Computed values

Crystal & Space group & Method & Remark & Energy relative to the P4/nmm structure [meV/atom] \\
\hline
tungsten(VI) sulfide (WS$_{3}$) & P$\bar{4}$2$_{1}$m & PET-OMat-S (machine-learned potential) & doubtful: it includes the strain energy of another functional's geometry & -146.3 \\